First-principles data

crystal, space group, theory, calculated direct band gap [eV]
SrHf(BO3)2, "P-31c, No. 163", HSE06, 6.98